compound, space group, system, functional, remark, result
Fr2NbBr6, "Fm-3m, cubic", "(110) surface plane, thickness t = 15.2 Å", r²SCAN+SOC, doubtful: it includes the strain energy of another functional's geometry, γ_surf 0.11 J/m^2
TlCO2H, Pnna, "(001) surface, 5.8 Å film", HISS+SOC, -, CBM depth below vacuum 3.35 eV
Sr3Al2Sn2, "Immm, orthorhombic", "(100) surface plane, thickness t = 6.7 Å", DFT (PBEsol), -, DOS within ~0.2 eV of EF 0.783 states/eV per atom
CaZnGe, "P-62m, hexagonal", -, r²SCAN+SOC, -, DOS within ~0.2 eV of EF 0.084 states/eV per atom
CaNiSi2, "P6_3/mmc, hexagonal", "(11-20) surface plane, thickness t = 3.8 Å", DFT (r2SCAN), -, average distance from each atom to its closest neighbor 2.475 angstrom; vertical distance between the film's topmost and bottommost nuclei 1.993 angstrom; shortest interatomic distance d_min 2.270 angstrom
MnAgZn, "P4/nmm, tetragonal", "neutral C in an interstitial position (C(i)), 24-atom supercell", DFT (r2SCAN), -, largest displacement of a host atom 0.497 angstrom
CaMg6Y, "P4/mmm, tetragonal", "Mg-site Zn (Zn(Mg)) (site 1 of 2), substitution level 1/24", DFT (PBEsol), -, DOS within ~0.4 eV of EF 0.749 states/eV per atom
Cs3RbSn4Bi4, Cm, -, hybrid DFT (HSE06), doubtful: it includes the strain energy of another functional's geometry, excess enthalpy over a mechanical mixture of P63mc CsSnBi and P63mc RbSnBi 0.710 meV/atom
TlTaSe3, "Pnma, orthorhombic", "(010) surface plane, thickness t = 3.6 Å", hybrid DFT (HSE06), -, calculated minimum direct band gap 1.747 eV
Sr2CuO2Br, "R-3m, rhombohedral", "(11-20) surface plane, thickness t = 6.0 Å", PBEsol+U+D3, -, E_vac − E_VBM 3.19 eV
InGaSTe, "P-6m2, hexagonal", "Te-site Sb (Sb(Te)), substitution level 1/8", PET-OMat-S+D3(BJ) (machine-learned potential), -, energy of substitution 1.06 eV
AlB2-type yttrium disilicide, -, "Y-site Sn (Sn(Y)), substitution level 1/8", r²SCAN+D3(BJ)-ATM, -, energy of substitution 4.08 eV